Within GGA-PBEsol, Mn<sub>6</sub>N (No. 162) ((0001)-plane biaxial strain: -1.6%) is found to have a lowest optical phonon frequency at Γ (imaginary shown as negative) of 192.0 1/cm. Within MS2, K2Na2SSe (P4mm) is found to have a calculated min. direct gap of 2.850 eV. Within r²SCAN+D3(BJ), H4SnAs2F2 (C2/m) is found to have a calculated electronic band gap of 0.75 eV. Within DFT-LDA, cubic antiperovskite Sr<sub>3</sub>SiO is found to have a formation energy of -1.52 eV per atom. CaInSI (R3m) was studied in rVV10, where its average volume per atom equals 31.9 Å3/atom. CdZnCa<sub>2</sub>Ba<sub>2</sub>S<sub>6</sub> (No. 38) was studied in HSE06 hybrid DFT, where its calculated electronic band gap equals 3.21 eV. Zn<sub>3</sub>HgTe<sub>4</sub> (No. 38) was studied in r2SCAN meta-GGA (remark: without LO-TO splitting), where its highest Γ-point phonon frequency equals 175 1/cm. Within r²SCAN+rVV10, MnFe7 (Fm-3m) (on the lattice of MnNi7) is found to have a density of electronic states g(E) within roughly 0.2 eV on either side of the Fermi level of 0.744 states/eV per atom, a degree of spin polarisation around E<sub>F</sub> of -61.40 % and a largest on-site spin moment of 3.163 μB.